Simulation summary

With DFT (PBEsol), we obtain for the band of the N-C stretch of CH3 bonded to N (mixed with the N-C stretch of CH2 bonded to C and N; C-C stretch of CH3 bonded to C; the higher in wavenumber of 2 such; one mode per cell) at the reacting site after the step N-H* + Hf(NEtMe)4 → N-Hf(NEtMe)3* + HNEtMe on (101) facet of SiO<sub>2</sub> (α-cristobalite) terminated by NH<sub>2</sub> at an areal density of 4.9 nm⁻² (simulation cell of 1.6 nm²) (remark: not checked against measurements; one of several forms of this termination; the product may have lower forms) an out-of-plane IR intensity per cell of 3.5 km/mol. Calculations on the band of the rock of SiH3 bonded to C (mixed with the bend of SiH bonded to C and two Si; the higher in wavenumber of 2 such; one mode per cell) at the reacting site after the step SiH4(g) → SiH3* + H* (at the two atoms of one dimer (bare Si and bare C)) on clean Si(001)-2×1 (2.4 nm² cell) with DFT (PBEsol) (remark: not checked against measurements; another conformer than in r2SCAN+rVV10; the product may have lower forms) yield an out-of-plane IR intensity per cell of 0.9 km/mol. With DFT (PBEsol), we obtain for the band of the Si-N stretch of NH bonded to Hf and two Si (one mode per cell) at the reacting site after the step N-H* + Hf(NMe2)4 → N-Hf(NMe2)3* + HNMe2 on NH<sub>2</sub>/NH-terminated amorphous Si<sub>3</sub>N<sub>4</sub> (4.3 NH<sub>2</sub>/nm², 4.3 NH/nm²) (simulation cell of 1.2 nm²) (remark: not checked against measurements; one small patch, and a learned potential made the glass; the product may have lower forms; rough, from few k-points) an IR band intensity per simulation cell (sum over both field directions parallel to the surface) of 390 km/mol.